First-principles data

Within Stillinger-Weber (force field), the (100) surface of Zn3SSe2 (Cmc21) (5.9 Å film) is found to have a surface energy of 0.97 J/m2.
Within PBE, a film, in (100) orientation, of Ge1 Pt2 Si1 (approximately 7 Å in thickness, {110}-oriented in the parent tetragonal frame, zirconium in place of the outermost germanium) is found to have a density of states within about 0.2 eV of the Fermi level of 0.406 states/eV per atom.